{"formula": "MgZrO3", "sg": "R-3", "case": "(0001) surface", "xc": "the study of adsorption in HSE06 (starting from r2SCAN's structures)", "ΔE_F* (HSE06) [eV]": 2.023}
{"formula": "PdGa₂₆As₂₇", "sg": "F4̄3m", "xc": "DFT (r2SCAN)", "compression modulus [GPa]": 72}